Task: estimate the ωB97M-V//r2SCAN+rVV10 result for the reaction MoO2Cl* + H2 → MoHO2* + HCl on non-crystalline HfO₂ with 6.7 OH nm⁻², on which O-H* + MoO₂Cl₂ → O-MoO₂Cl* + HCl has taken place (1.19 nm² cell) (remark: not checked against measurements; one patch of a glass that a learned potential made; the gaseous product is hardly bound there).
Answer: reaction energy (from the separated reactants to the adsorbed products) 1.29 eV

Task: estimate the LC-ωPBE-D3(BJ)/SMD//B3LYP-D4 result for the aqueous cleavage of the Si-Si bond of SiH(GeH3)(SiH3)-SiH3 (a cluster model of SiGe) by F⁻ (3 further explicit waters, etchant at 1 mol/L, an alternative to the lowest path found, associative path) (remark: this method missed its lab check).
Answer: Gibbs energy barrier at 25 °C (largest rise from the reactants or any minimum reached first) 144.4 kJ/mol

Q: What does harmonic transition-state theory on optB88-vdW//rev-vdW-DF2 give for scission of surface-bound CH₃NH into surface-bound CH₃ and NH on Cu(111) (remark: the same calculation in rev-vdW-DF2 missed its lab check on barriers)?
A: The log10 of the forward rate constant in s⁻¹ (200 °C) is -4.1, the log10 of the forward rate constant in s⁻¹ (300 °C) is -1.1, the log10 of the forward rate constant in s⁻¹ (400 °C) is 1.0 and the log10 of the backward rate constant in s⁻¹ (300 °C, per site at unit coverages) is 2.7.

Task: estimate the r2SCAN on r2SCAN+rVV10 geometries result for reacted F2 (split into F (on N) and F (on Si)) on β-Si3N4(0001) with 6.0 F and 6.0 NH per nm² (coverage 0.67 per nm²) (remark: other products may be lower).
Answer: shift of the vacuum level by the adsorbate (relative to the adsorbate-free surface) 0.30 eV